Q: What does HSE06 on r2SCAN geometries give for an O atom (bonded to 1 Ga and 2 Zn; 2.66 Å from the defect) at interstitial H (charge -1; as a hydroxyl; nearest metals Zn at 2.6 Å, In at 2.7 Å, Ga at 2.7 Å, Zn at 2.8 Å and Ga at 2.9 Å) in low-density non-crystalline InGaZnO4 (mass density 4.75 g/cm³) (remark: such values missed their lab check; a learned potential made the glass; metals trap two of the electrons, and in HSE06 such forms are almost never as stable as charge +1; includes a lasting rearrangement of the glass; the sign means little, as η is near 1)?
A: The quadrupole coupling C_Q of ¹⁷O is -4.14 MHz.